First-principles data

Calculations on gaseous Rh(CO)2(NO) (name: dicarbonyl(nitrosyl)rhodium) with ωB97M-V//ωB97X-D3(BJ) yield a change in the cation's energy on relaxing from the neutral's geometry of -0.72 eV and a change in the anion's energy on relaxing from the neutral's geometry of -0.27 eV.
Calculations on the reaction Al-O + NH3 → Al-NH2 + H-O of one molecule with one Al-O bond in amorphous phase of Al2O3 (one representative bond, d(Al–O) = 1.82 Å, forming ∠Al–O–Al = 118° and 132°, attacked Al bound to 5 O, leaving O to 3 Al) with PBE0-D3(BJ) on r2SCAN+rVV10 geometries (remark: barely checked against measurements; a learned potential made the glass; other bonds change too; probably about 0.2 eV too low, to judge by coupled cluster on molecules; the search is unsure in glasses with a metal; the attacked bond doesn't fully break) yield a transition-state energy (relative to the free gas and the empty glass) of 2.32 eV.
With HSE06 hybrid DFT, we obtain for V (Im-3m) (r2SCAN-relaxed structure) a mean Fermi velocity of 5.85 ×10⁵ m/s.
Calculations on the aqueous cleavage of the Al-Sb bond of Al(OH)2(H2O)-SbH2 (a cluster model of AlSb) by H3PO4 (3 further explicit waters, etchant at 1 mol/L, a path on which the metal first binds the new group) with r2SCAN-D4/SMD//B3LYP-D4 (remark: this method missed its lab check; includes the metal's uptake of water; the metal may hold too few waters) yield a Gibbs energy of the product complex relative to the separated reactants (25 °C) of -115.6 kJ/mol.
Calculations on a free-standing (010) film of 6 cation layers cut from monoclinic (P21/c) ZrO2 (with 2 × (O replaced by NH) on each face per 27 Å² cell) with r2SCAN+rVV10 (remark: not checked against measurements) yield a surface energy (mean of both faces, relative to the crystal and free NH3 and H2O at 0 K) of 2.89 J/m², an energy relative to the bulk monoclinic (P21/c) phase and free NH3 and H2O at 0 K of 806.3 meV per cation and an energy change from the bare film (per O replaced by NH, taking up NH3 and giving off H2O, negative if favorable) of 1.079 eV.
With HSE06 on r2SCAN geometries, we obtain for an O atom (bonded to 1 In and 3 Zn; 3.09 Å from the defect) at an O vacancy holding two H (charge +2; as one H on metal and a hydroxyl; the missing O was bonded to 2 In and 2 Zn; nearest metals In at 2.0 Å, Zn at 2.5 Å, In at 2.8 Å, Zn at 3.1 Å and Zn at 3.5 Å) in amorphous In-Ga-Zn oxide (In:Ga:Zn = 1:1:2) (remark: such values missed their lab check; a learned potential made the glass) a quadrupole coupling C_Q of ¹⁷O of -3.40 MHz.
Calculations on Fe on B's site in cubic BAs (F-43m) (charge +1) with HSE06 (partly with r2SCAN force constants) + T-matrix (remark: not checked against measurements; from a small supercell, whose images affect the defect strongly) yield a resonant phonon-scattering frequency of 3.5 THz.
With G₀W₀@r2SCAN + r2SCAN relaxation energies, we obtain for Ti on C's site in 3C-SiC (F-43m) (remark: less sure for a partly filled d or f shell; a charge may not be stable; an unsure finite-size correction; not converged with the cell's size; not checked against measurements) a transition level above valence band (+3/+2) of 0.23 eV.
Calculations on gaseous MoCp2Me (name: bis(cyclopentadienyl)(methyl)molybdenum) with ωB97M-V without VV10//ωB97X-D3(BJ) yield a dipole moment of 1.56 D.
With a collision-limit estimate on CCSD(T)//PBE0-D3(BJ), we obtain for the gas-phase reaction [La(SiH3)3]2 → 2 La(SiH3)3 (remark: not checked against measurements; a species has a lower, rearranged form) a log10 of an upper bound on the high-pressure rate constant in s⁻¹ (200 °C) of -12.4, a log10 of an upper bound on the high-pressure rate constant in s⁻¹ (300 °C) of -6.0 and a log10 of an upper bound on the high-pressure rate constant in s⁻¹ (400 °C) of -1.6.
Calculations on the reaction TiCl4 → TiCl3* + Cl* on bare (0001) face of cobalt (supercell area of 0.84 nm²) with RPBE//r2SCAN+rVV10 (remark: not checked against measurements) yield a reaction energy (from the separated reactants to the adsorbed products) of -0.52 eV.
Calculations on the gas-phase dissociative ionization e⁻ + SiF(NHMe) → Si(NHMe) + F⁺ + 2 e⁻ with CCSD(T)//ωB97X-D3(BJ) (remark: not checked against measurements) yield a thermochemical threshold energy at 0 K of 23.64 eV.
With r2SCAN ΔSCF on r2SCAN+rVV10 geometries, we obtain for an O atom (bonded to Ru) of intact adsorbed RuO4 on amorphous Si3N4 bearing 4.3 NH2 groups and 4.3 NH groups per square nanometer (θ = 0.86 nm⁻²) (remark: its lab check passed, but had no case like this; one small patch, and a learned potential made the glass; the surface is metastable, as it has a lower form; a bond of the surface opens; less sure, as electrons probably drifted into a level that the hole pulls down; about the mean of a spin-split line) a core-level O 1s binding energy (from the vacuum level of the adsorbate-free surface, calibrated to one measured line) of 533.55 eV.
Calculations on the gas-phase reaction Ti(C5Me5)(OMe)3 + H2O → Ti(OH)(OMe)3 + C5Me5H with ωB97M-V//PBE0-D3(BJ) (remark: not checked against measurements; the barrier from the reactants' complex may be much higher) yield an activation enthalpy at 298 K (one step, from separated reactants) of 115.8 kJ/mol, a Gibbs energy of activation at 298 K and 1 bar (one step, from separated reactants) of 162 kJ/mol, a Gibbs energy of activation at 500 K and 1 bar (one step, from separated reactants) of 194 kJ/mol and a Gibbs energy of activation at 700 K and 1 bar (one step, from separated reactants) of 225 kJ/mol.
Calculations on the solution-phase Si-Si bond oxidation of SiH2(OH)-SiH2OH (Si cluster model, oxidizer: H2O2, solvent: water) (explicit solvation by 3 extra H2O, etchant conc. 1 M, nonconcerted oxidation, alternate mechanism to the lowest found) with r2SCAN-D4/SMD//B3LYP-D4 (remark: this method missed its lab check) yield a Gibbs energy barrier at 25 °C (largest rise from the reactants or any minimum reached first) of 57.8 kJ/mol.
Calculations on a ferroelectric Pca2_1 Hf0.5Zr0.5O2(001) film sandwiched between Ti-terminated TiN(111) electrodes under short-circuit conditions (ordered alloy slab spanning 8 cation planes, NaCl-structure TiN constrained to the film's in-plane lattice, one domain, abrupt interfaces, 1/2 extra fluorine per outermost cation at the top interface, P referenced to cubic fluorite and pointing away from that interface) with r2SCAN+rVV10 (remark: not checked against measurements) yield an out-of-plane electric field in the film (negative if it opposes the polarization) of -0.1 MV/cm.
With rev-vdW-DF2, we obtain for the coincidence interface of Pnma NiSi(010) with two sheets of graphene (cell matching 4:21, misorientation 12.6°, strain on graphene 2.4%/1%) (remark: the same calculation in r2SCAN missed its lab check; an idealized interface; a lower structure may exist) a work of adhesion of 0.33 J/m² and a work of separation (each face keeping its interfacial atoms) of 0.35 J/m².
With ωB97X-D3(BJ), we obtain for gaseous W(SiCl2F)F5 a dipole moment of 0.42 D.
With rev-vdW-DF2, we obtain for atomic H adsorbed on Ir(111) precovered with 7.8 Si per nm² (1.03 nm² cell) (remark: this method missed its lab check on clean surfaces) a formation energy (against H2(g)) of -0.45 eV and a change in adsorption energy from the clean surface (positive if weaker) of 0.05 eV.
Calculations on the Σ53 (950)[001] symmetric tilt grain boundary in bcc W with RPBE (remark: the same calculation in r2SCAN missed its lab check) yield a grain boundary energy of 2.588 J/m².
Calculations on the gas-phase ion-pair formation e⁻ + SiH2(OSiMe3) → SiH2⁻ + OSiMe3⁺ (rearranged) + e⁻ with ωB97M-V//ωB97X-D3(BJ) (remark: not checked against measurements) yield a thermochemical threshold energy at 0 K of 9.33 eV.
With transition-state theory on ωB97M-V//r2SCAN+rVV10 with a CCSD(T) cluster correction, we obtain for the reaction GeCl2(g) + H* → GeHCl2* (insertion in a surface bond) at a surface Ge atom on hydrogen-terminated Ge(110) surface (surface supercell of 1.36 nm²) (remark: not checked against measurements) a log10 of the rate of crossing the barrier in s⁻¹ (from the gas at 1 Torr, per free site, 300 °C) of -6.1, a log10 of the rate of crossing the barrier in s⁻¹ (from the gas at 1 Torr, per free site, 400 °C) of -5.0, a log10 of the rate of crossing the barrier in s⁻¹ (from the gas at 1 Torr, per free site, 500 °C) of -4.1, a log10 of the rate constant of crossing the barrier in s⁻¹ (from the adsorbed state, 300 °C) of 1.5, a log10 of the rate constant of crossing the barrier in s⁻¹ (from the adsorbed state, 400 °C) of 3.1 and a log10 of the rate constant of crossing the barrier in s⁻¹ (from the adsorbed state, 500 °C) of 4.3.
Calculations on one CO2 molecule in borophosphosilicate glass with three B and two P to 14 Si (modelled as Si28B6P4O75) (at one cell's bottleneck, in a ring of 4 Si, 1 B, 2 P and 7 O atoms, centred 1.7 Å from the nearest atom of the undisturbed glass, closest contact C to O 2.40 Å, at the transition state) with r2SCAN+rVV10 (remark: the glass is a bond-switching model) yield a harmonic wavenumber of the guest with the glass held still (7th highest mode) of 210 cm-1 and a harmonic wavenumber of the guest with the glass held still (8th highest mode) of 170 cm-1.
With rev-vdW-DF2, we obtain for the reaction CH2N* → HCN* + H* on Al/Rh-terminated RhAl(110) a C-H distance in the transition state (breaking bond) of 1.55 Å, a magnitude of the transition state's imaginary frequency (rigid slab) of 730 cm-1, a net Bader charge on the adsorbate in the transition state of -0.95 e and a zero-point correction to the forward barrier of -0.17 eV.
With r2SCAN meta-GGA, we obtain for Hf-site Na in m-HfO2 (charge -3, atom: O with 2 Hf at 1.94 to 2.02 Å and 1 Na at 2.21 Å, 2.2 Å from the defect) a Bader charge of O (ground state) of -1.26 e and a change in the Bader charge of O (from the perfect crystal) of 0.04 e.
As measured, Al3Ta (phase not stated) has a work function of 3 eV (1500 K, approximate). Calculations on the (103) surface of Al3Ta (I4/mmm) (outer planes as cut: Al/Al/Al/Ta at depths of 0.0/0.6/1.1/1.7 Å, axes: 3.8 × 3.8 × 8.6 Å) with r2SCAN+rVV10//rev-vdW-DF2 (remark: not checked against measurements) yield a work function of 3.97 eV.
Calculations on O vacancy close to the Si(001)/Al2O3 interface (5.4 Å inside amorphous Al2O3 from interface 1 between Al2O3 and the upper (001) surface of Si, 4-fold Al-coordinated site) with HSE06 hybrid DFT (remark: one site in one model; one charge is only metastable; not converged with the cell's size; a lower structure may be missing; this method missed its lab check; includes rebonding) yield a vertical level above valence band of Si (charge +1 to +2) of 0.00 eV, a relaxation energy after the vertical transition (charge +1 to +2) of 2.16 eV and a mass-weighted displacement ΔQ between the charge states (+2/+1) of 6.4 amu^½ Å.
With r2SCAN ΔSCF on r2SCAN+rVV10 geometries, we obtain for a C atom (in C14H17Ru; bonded to H and 2 C, and to Ru of the surface) of reacted Ru(EtCp)2 (split into C14H17Ru (on Al and Ru) and H (on Ru)) on clean RuAl(110) (θ = 1.00 nm⁻²) (remark: not checked against measurements; other products may be lower) a core-level C 1s binding-energy shift (relative to C bonded to H, 2 C and Ru in gaseous Ru(EtCp)2, 1.43, 1.43 and 2.18 Å from its heavy neighbours, after adding the adsorbate-free surface's work function) of -1.33 eV, an initial-state part of the C 1s shift (relative to C bonded to H, 2 C and Ru in gaseous Ru(EtCp)2, 1.43, 1.43 and 2.18 Å from its heavy neighbours, after adding the adsorbate-free surface's work function) of 1.18 eV and a final-state (screening) part of the C 1s shift (relative to C bonded to H, 2 C and Ru in gaseous Ru(EtCp)2, 1.43, 1.43 and 2.18 Å from its heavy neighbours, after adding the adsorbate-free surface's work function) of -2.51 eV.
Calculations on terbium-doped HfO2 in the polar Pca2_1 phase, Tb on 12.5% of cation sites with compensating V_O on 3.12% of O sites (unstressed, one Hf28Tb4O62 special quasi-random structure, single-domain, long axis labelled 1, positive 3 along the polarization relative to the fluorite parent phase) with r2SCAN+rVV10 yield a clamped-ion piezoelectric constant e33 of 0.50 C/m², an internal-strain part of the piezoelectric constant e33 of -1.28 C/m² and a clamped-ion elastic constant C33 of 431 GPa.
With transition-state theory on r2SCAN+rVV10, we obtain for tetrakis(dimethylamido)titanium adsorbed on amorphous SiO2 with 4.1×10¹⁴ OH/cm² (supercell area of 1.45 nm²) (remark: not checked against measurements; one patch of a glass that a learned potential made; the slab has a lower form) a Arrhenius activation energy of molecular desorption (250 °C) of 1.21 eV, a log10 of the prefactor of molecular desorption in s⁻¹ (250 °C) of 20.3, a log10 of the rate constant of molecular desorption in s⁻¹ (150 °C) of 5.9, a log10 of the rate constant of molecular desorption in s⁻¹ (250 °C) of 8.7, a log10 of the rate constant of molecular desorption in s⁻¹ (350 °C) of 10.6 and a log10 of the rate constant of molecular desorption in s⁻¹ (450 °C) of 11.9.
Calculations on an O atom (bonded to 1 In and 3 Zn; 3.13 Å from the defect) at an O vacancy holding one H (charge +1; as H on metal; the missing O was bonded to 1 In, 1 Ga and 2 Zn; nearest metals Ga at 1.9 Å, Zn at 2.0 Å, In at 2.5 Å, Zn at 2.6 Å and Zn at 3.3 Å) in amorphous In-Ga-Zn-O (In:Ga:Zn = 1:1:4) with r2SCAN meta-GGA (remark: not checked against measurements; a learned potential made the glass; without the cell's charged background, about 0.2 eV higher per unit of positive charge; with the core hole its sign may differ) yield an initial-state O 1s binding-energy shift (relative to its element's mean in the defect-free film) of 0.06 eV and an initial-state O 1s binding-energy shift (relative to the same atom without the defect) of 0.20 eV.
With harmonic transition-state theory on r2SCAN+rVV10//rev-vdW-DF2, we obtain for the MoSi2(10-11) surface reaction SiF2* → SiF* + F* (hexagonal crystal structure, Si-terminated slab) (remark: the same calculation in rev-vdW-DF2 missed its lab check on barriers) a log10 of the forward rate constant in s⁻¹ (200 °C) of 8.6, a log10 of the forward rate constant in s⁻¹ (300 °C) of 9.2, a log10 of the forward rate constant in s⁻¹ (400 °C) of 9.7, a log10 of the backward rate constant in s⁻¹ (300 °C, per site at unit coverages) of 9.7 and a log10 of the reaction probability per collision from the gas (300 °C) of 0.0.